BO4W (No. 88) was studied in r²SCAN+U, where its magnetization M equals 0.00 μB/atom.

SiBCP (R3m) was studied in r²SCAN+rVV10, where its magnetization M equals 0.00 μB/atom.

Within PBEsol, Al10Ga2MgNiSc (No. 99) is found to have a magnetization M of 0.00 μB/atom.

MnNb3S6 (No. 182) was studied in r²SCAN, where its magnetization M equals 0.43 μB/atom.

Within r²SCAN+rVV10, stage-1 C6Li is found to have a magnetization M of 0.00 μB/atom.

BaGaO6SrTa (No. 216) was studied in PBE0, where its magnetization M equals 0.00 μB/atom.

Within HSE06, O8SnTe3 (No. 206) is found to have a magnetization M of 0.00 μB/atom.

Within r²SCAN, Ga4OSe5 (No. 156) is found to have a magnetization M of 0.00 μB/atom.